{"formula": "Si hop via Si1+–O–Si4+ at the (110) Si/SiO2 interface (model A, strain ε = -0.1%, across 8, θ_Si–O–Si = 135°)", "xc": "PET-MAD (a learned potential)", "E_form vs. the atom in crystalline Si [eV]": 2.57, "migration barrier Em [eV]": 1.83}
{"formula": "P diffusion step along Si⁰–Si²⁺–O for entry 50 of Si(001)–SiO2 interface model A (Si–Si separation of 2.35 Å, Si–O–Si angle of 148 degrees)", "xc": "r2SCAN (CP2K, on a learned potential's structure)", "E_form vs. the atom in crystalline Si [eV]": 2.41, "migration barrier Em [eV]": 1.63}
{"formula": "Ge hopping along Si⁰-Ge(for Si¹⁺)-O at a Si(110)/SiO2 interface, model D (entry 16: Si-Si 2.34 Å, Si-O-Si 128°)", "xc": "PET-MAD (a learned potential)", "E_form vs. the atom in crystalline Si [eV]": 3.55, "hop reaction energy (EFS − EIS) [eV]": -1.28}